Calculated properties

[r²SCAN] TiNbSi4 (C2/m), (100) surface plane, 13.6 Å film: mean NN distance = 2.525 Å, geometric slab thickness excluding atomic radii = 12.09 Å, shortest interatomic contact = 2.355 Å
[r²SCAN] ZrIrAs (Imm2), (100) surface, 6.2 Å film: mean NN distance = 2.538 Å, geometric slab thickness excluding atomic radii = 4.627 Å, shortest interatomic contact = 2.360 Å